W2B3(010) (Imm2), 12.3 Å thick film by PBEsol → specific surface energy 3.8 J/m²
ZrNi5B2(010) (Immm), 15.2 Å thick film by HISS (remark: doubtful: it includes the strain energy of another functional's geometry) → specific surface energy 2.4 J/m²
KIrF6(11-20) (R-3m), 3.8 Å thick film by HISS (remark: doubtful: it includes the strain energy of another functional's geometry) → specific surface energy 0.1 J/m²
ScSeS(001) (C2/m), 20.2 Å thick film by r2SCAN → specific surface energy 0.4 J/m²
CoMoP2(11-20) (P63/mmc), 8.2 Å thick film by PBEsol → specific surface energy 2.6 J/m²
InGaSb2 (Pmc21), (010) surface, 7.7 Å film by PET-MAD-S 1.6 (machine-learned potential) → specific surface energy 0.4 J/m²
Ag2V3S6Se (P-62m), (10-10) surface, 4.7 Å film by r2SCAN+rVV10 → specific surface energy 1.2 J/m²
Au2Cu3InSn6(11-20) (R-3), 7.5 Å thick film by PBEsol → specific surface energy 0.7 J/m²
Ru2PtNiAl4 (R-3m), (11-20) surface, 4.2 Å film by PET-OMat-S (machine-learned potential) → specific surface energy 1.8 J/m²
Ti4CuZn(110) (P4/mmm), 4.1 Å thick film by r2SCAN → specific surface energy 2.0 J/m²
MgYSc2Zn4 (R-3m), (10-10) surface, 6.8 Å film by PBEsol → specific surface energy 1.4 J/m²
theta-Al2Cu (I4/mcm), (101) surface, 7.5 Å film by PBEsol → specific surface energy 1.3 J/m²
Ba4PtP(001) (C2/c), 9.5 Å thick film by r2SCAN → specific surface energy 0.3 J/m²
UPdIn(10-10) (P-62m), 12.4 Å thick film by PBEsol → specific surface energy 1.5 J/m²
Zn2InAl2 (I4/mmm), (100) surface, 4.0 Å film by r2SCAN → specific surface energy 0.9 J/m²
GeSiO4(001) (P-421m), 11.2 Å thick film by MACE-MPA-0 (machine-learned potential) → specific surface energy 2.4 J/m²
CdSiN2(010) (Pna21), 6.7 Å thick film by r2SCAN+SOC (remark: doubtful: it includes the strain energy of another functional's geometry) → specific surface energy 1.9 J/m²
Cs3Rb2AuBi2 (R-3m), (10-10) surface, 9.1 Å film by r2SCAN → specific surface energy 0.3 J/m²
MgCdS2(010) (Pmmn), 7.9 Å thick film by r2SCAN → specific surface energy 0.5 J/m²
NaCd2InS4(100) (I-42m), 15.1 Å thick film by MS1 (remark: doubtful: it includes the strain energy of another functional's geometry) → specific surface energy 0.6 J/m²
Zr6GeBi2(10-10) (P-62m), 19.8 Å thick film by PET-OMat-S (machine-learned potential) → specific surface energy 1.1 J/m²
Hf2NbGa(110) (P4/mmm), 7.3 Å thick film by PBEsol → specific surface energy 1.9 J/m²
MgHfPt2Bi2(110) (I-42d), 9.1 Å thick film by PBEsol → specific surface energy 1.1 J/m²
PbClI(100) (P4/nmm), 14.2 Å thick film by r2SCAN+rVV10 → specific surface energy 0.2 J/m²
MnNi5(100) (Cmmm), 5.2 Å thick film by PBEsol → specific surface energy 2.7 J/m²
Rb2TcBr2I4(110) (C2/m), 12.3 Å thick film by HISS (remark: doubtful: it includes the strain energy of another functional's geometry) → specific surface energy 0.0 J/m²
BaIn2Ir4Sn4(100) (I-42m), 10.6 Å thick film by optPBE-vdW (remark: doubtful: it includes the strain energy of another functional's geometry) → specific surface energy 1.6 J/m²
Zr4CN3 (P4/mmm), (110) surface, 6.9 Å film by LDA (remark: doubtful: it includes the strain energy of another functional's geometry) → specific surface energy 1.9 J/m²
stannite Ag2CdGeSe4(100) (I-42m), 11.7 Å thick film by PET-OMAD-S (machine-learned potential) → specific surface energy 0.5 J/m²
Sr2LaRh (R3m), (11-20) surface, 10.4 Å film by N12 (remark: doubtful: it includes the strain energy of another functional's geometry) → specific surface energy 0.6 J/m²
NbCu2 (P6/mmm), (11-20) surface, 8.5 Å film by r2SCAN+SOC → specific surface energy 2.4 J/m²
LaPd2Ga(11-20) (R-3m), 8.8 Å thick film by HSE06 (remark: doubtful: it includes the strain energy of another functional's geometry) → specific surface energy 1.2 J/m²